Computed values

formula	space group	case	functional	M_tot(with vacancy) − M_tot(pristine) [Bohr magnetons]
Mg2MnN2	C2/m	neutral Mg vacancy	r²SCAN+rVV10	0.00